| crystal | symmetry | system | functional | remark | result |
|---|---|---|---|---|---|
| orthorhombic Al4CuRh3 | #47 | neutral vacancy on the Al sublattice (next to 4 Cu and 4 Rh), 32-atom host supercell | BEEF-vdW | - | density of electronic states g(E) within roughly 0.4 eV on either side of the Fermi level 0.410 states/eV per atom |
| tetragonal In2KClBr2 | #139 | substitutional Ca impurity at the K site, 1-in-5 replacement | LAK | - | calculated largest energy gap near the Fermi level 2.433 eV; calculated energy separation between the highest filled and lowest empty states 0.000 eV |
| triclinic Re2SSeTe2 | #2 | 2D form, 2 layers thick | rVV10 | - | mh* (harmonic average over directions) 1.593 m₀ |
| rhombohedral SnPt3Sr2 | #166 | substitutional La impurity at the Sr site, 1-in-8 replacement | MS2 | doubtful: it includes the strain energy of another functional's geometry | ΔE_sub -0.69 eV |
| monoclinic KRbSe5 | #8 | - | r2SCAN+D3(BJ) | - | calculated energy band gap 1.04 eV |
| (010)-oriented orthorhombic TeO2 surface | #43 | 10.6 Å thick film | r2SCAN+D4 | - | electron affinity (EA) 2.57 eV |
| trigonal Al2Ta3Zr3C4 | #156 | neutral antisite Al on the Ta sublattice (site 2 of 3), 36-atom host supercell | OFR2 | - | density of electronic states g(E) within roughly 0.4 eV on either side of the Fermi level 0.329 states/eV per atom |
| (100)-oriented triclinic MoW3V3 surface | #2 | 9.2 Å thick film | MVS | - | density of electronic states g(E) within roughly 0.2 eV on either side of the Fermi level 0.755 states/eV per atom |